Calculated properties

Task: estimate the RPBE ΔSCF on r2SCAN+rVV10 geometries result for an S atom (bonded to 2 O, and to Ti of the surface) of intact adsorbed SO2 on bare (100) face of TiN (surface coverage 0.86 nm⁻²) (remark: not checked against measurements).
Answer: XPS chemical shift of S 2p3/2 vs. S bonded to 2 O in SO2(g) (adsorbate-free surface work function added) -7.35 eV

Task: estimate the PBEsol ΔSCF on r2SCAN+rVV10 geometries result for an S atom (bonded to C, and to Al of the surface) of intact adsorbed COS on bare alpha-Al2O3 (0001) (surface coverage 0.73 nm⁻²) (remark: not checked against measurements).
Answer: chemical shift ΔEb of the sulfur 2p3/2 binding energy relative to sulfur bonded to carbon in COS vapour -2.55 eV

Q: What does r2SCAN ΔSCF on r2SCAN+rVV10 geometries give for an S atom (bonded to O and 2 Cl) of intact adsorbed SOCl2 on a-HfO2 functionalized with OH at 6.7 groups/nm² (surface coverage 0.84 nm⁻²) (remark: not checked against measurements; one small patch, and a learned potential made the glass; at best metastable, as a reacted form is lower; less sure, as electrons probably drifted into a level that the hole pulls down)?
A: The S 2p3/2 core-electron binding energy shift (ΔCEBE) from S attached to O and 2 Cl in gaseous SOCl2 is -2.02 eV and the screening-induced part of the S 2p3/2 core-level shift relative to the S bonded to O and 2 Cl in free SOCl2 molecules is -1.97 eV.